gaseous SbS2, name: antimony disulfide | ωB97M-V//ωB97X-D3(BJ) (remark: not checked against measurements; spin-contaminated) | vertical ionisation energy (VIE) 9.10 eV